{"formula": "LaFeAl₄", "sg": "Pmma, no. 51", "case": "substitutional zinc impurity at the aluminum site (next to 6 Al, 2 Fe and 4 La), sublattice concentration 1/16", "xc": "optPBE-vdW", "remark": "doubtful: it includes the strain energy of another functional's geometry", "substitution energy E_sub [eV]": 0.55}
{"formula": "Rb₄PtAsP", "sg": "C2/m, no. 12", "xc": "WC", "density of states within about 0.4 eV of the Fermi energy [states/eV per atom]": 0.701}
{"formula": "SrAg₂Zn", "sg": "R-3m, no. 166", "case": "neutral vacancy on the zinc sublattice, supercell size: 32 atoms, reference: pure elements", "xc": "LDA", "remark": "doubtful: it includes the strain energy of another functional's geometry", "defect formation energy [eV]": 1.64}
{"formula": "ZnTiO₃", "sg": "P-1, no. 2", "case": "(110) surface plane, thickness t = 11.7 Å", "xc": "optB86b-vdW", "EA [eV]": 3.31}
{"formula": "NiCo₂Ge₂", "sg": "P-6m2, no. 187", "case": "(11-20) surface plane, thickness t = 5.8 Å", "xc": "r²SCAN+rVV10", "remark": "not the ground state", "density of states within about 0.2 eV of the Fermi energy [states/eV per atom]": 0.711, "electron spin polarization in an energy window around EF [%]": -31.57, "highest spin magnetic moment among all atomic sites [Bohr magnetons]": 1.506}
{"formula": "Zn₄SSePoTe", "sg": "I-4, no. 82", "xc": "PET-MAD-S 1.6 (machine-learned potential)", "B0 [GPa]": 54}
{"formula": "RuSn2", "sg": "I4/mcm", "case": "Fe substituting for Ru, 12.5% Fe", "xc": "PBEsol", "density of states within about 0.4 eV of the Fermi energy [states/eV per atom]": 0.654, "electron spin polarization in an energy window around EF [%]": -10.82, "net spin magnetic moment per cell [Bohr magnetons]": 2.469, "highest spin magnetic moment among all atomic sites [Bohr magnetons]": 2.268}
{"formula": "Rb2HfCl6", "case": "(10-11) film, about 12 Å thick ({111} on the underlying cubic axes), with K for the outermost Rb", "xc": "PBEsol", "remark": "doubtful: the cells may differ in a second way, such as a distortion that only some of them made, so their differences needn't come from the stated change", "calculated VBM–CBM gap [eV]": 4.27}
{"formula": "La₄InTe₃", "sg": "I4/mmm, no. 139", "case": "(100) surface plane, thickness t = 16.0 Å", "xc": "BLYP", "work function Φ [eV]": 2.46}
{"formula": "Rb2LiAlF6", "sg": "P-3m1", "case": "(11-20) surface, 8.8 Å film", "xc": "HSE06", "EA [eV]": 1.48}
{"formula": "Sc₄Cu₂ZnAl", "sg": "R-3m, no. 166", "xc": "TASK", "density of states within about 0.2 eV of the Fermi energy [states/eV per atom]": 0.579}
{"formula": "rock-salt GaTe", "case": "substitutional lead impurity at the gallium site, sublattice concentration 1/27", "xc": "r2SCAN", "cell parameter a [angstrom]": 5.896, "average distance from the dopant site to its 6 nearest neighbors [angstrom]": 3.103, "per-atom volume change ΔV/V0 [%]": 1.423}
{"formula": "Rb4KH5", "sg": "R-3m", "xc": "HISS", "remark": "doubtful", "harmonic average of the effective mass of holes over crystal directions [mₑ]": 1.020}
{"formula": "Cd₄HgSeTe₄", "sg": "I-4, no. 82", "xc": "WC", "remark": "doubtful: it includes the strain energy of another functional's geometry", "formation energy per atom [eV/atom]": -0.36}
{"formula": "AgCu₆", "sg": "Immm, no. 71", "case": "(010) surface plane, thickness t = 8.7 Å", "xc": "PBEsol", "density of states within about 0.2 eV of the Fermi energy [states/eV per atom]": 0.289}
{"formula": "GdBiO₃", "sg": "Cm, no. 8", "case": "substitutional nitrogen impurity at the oxygen site (site 4 of 4), 16.7% N doping", "xc": "r2SCAN", "net spin magnetic moment per cell [Bohr magnetons]": 15, "highest spin magnetic moment among all atomic sites [Bohr magnetons]": 6.910}